Formula; Space group; Case; Functional; Remark; Result
Sn4PSe3; I4/mmm; (100) surface, 8.7 Å film; r2SCAN meta-GGA; -; density of states within about 0.2 eV of the Fermi level 0.260 states/eV per atom
Se2 V1; P-6m2; 2D sheet, 4-layer; r²SCAN+rVV10; -; net magnetic moment 0.33 μB per atom
Ca1 La2 N4 Th1; I4/mmm; (100) slab, 12.8 Å thick film; HSE06 hybrid DFT; -; ionization potential 3.24 eV
Nb3VGa2C2; P3m1; -; r²SCAN+D3(BJ); doubtful: it includes the strain energy of another functional's geometry; formation energy -0.61 eV per atom
Ti5Ni6Al; Immm; (001) surface, 12.0 Å film; DFT (PBEsol); -; work function 4.07 eV
Al2 Cu1 Ga1 Ir4; Fmm2; -; HSE06 hybrid DFT; -; "density of states within about 0.4 eV of the Fermi level 0.227 states/eV per atom; energy of mixing from Ir4CuGa3 and Ir4CuAl3 in the I4/mmm structure 6.714 meV/atom"
Hf1 K1 O3; C2/c; (110) slab, 7.7 Å thick film; rMS-RPBEl; -; computed smallest direct gap 3.137 eV
hexagonal U3O8; -; -; DFT (PBEsol); -; largest spin moment on one atom 0.565 μB
Ag1 At1 In2 Po3; P1; Al_In (next to 4 Po), 1 of 8 replaced; r2SCAN meta-GGA; -; computed gap between filled and empty levels 0.124 eV
Al3 Ga1 La2 Y2; P-4m2; -; revTPSS; doubtful: it includes the strain energy of another functional's geometry; formation energy -0.44 eV per atom
Cu1 La1 O3; Pbcm; (010) slab, 12.6 Å thick film; HSE06 hybrid DFT; -; "mean distance to the nearest neighbour 1.936 Å; distance between the film's outermost nuclei 10.53 Å; shortest distance between two atoms 1.790 Å"
perovskite YbCoO3; -; (100) slab, 10.8 Å thick film; TASK; 4f levels left out; computed band gap 0.63 eV
BaPbHf2O6; Pmm2; N substituting for O (site 4 of 4), 4.17% N; r2SCAN meta-GGA; -; "lattice constant a 4.153 Å; lattice constant b 8.350 Å; lattice constant c 4.153 Å; mean distance from the doped site to its 2 nearest neighbours 2.165 Å; change in volume per atom 0.648 %"
Pb2 S1 Se1; Pm; Cl_S (site 2 of 3), 1 of 6 replaced; DFT (PBEsol); doubtful; substitution energy -0.35 eV
Co3 Rh2 Ru3; Pmm2; -; BEEF-vdW; -; "density of states within about 0.4 eV of the Fermi level 1.278 states/eV per atom; spin polarisation near the Fermi level -1.69 %; largest spin moment on one atom 1.604 μB"
Fe2 Mn1 Pt1; I4/mmm; (100) slab, 7.2 Å thick film; r2SCAN meta-GGA; not the ground state; work function 4.21 eV